Simulation summary

PBE+U predicts that Gd3 Rh1 Ru1 (#176) has a largest on-site spin moment of 6.980 μ_B.